substitutional silicon defect (Si_C) near the SiO2-on-SiC interface (4H polytype, (11-20) plane), 0.3 Å into the 4H-SiC from interface 2, at a site bonded to 1 O + 3 Si
functional: HSE06
remark: one site in one model; includes a wider rearrangement of the stack; its depth differs with its charge; this method missed its lab check; includes rebonding
vertical charge transition level (charge +1 to +2) above the valence-band maximum of 4H-SiC: 0.10 eV
ionic relaxation energy in charge state +2 after a vertical transition from charge state +1: 1.06 eV
ΔQ (+2/+1): 17.7 amu^½ Å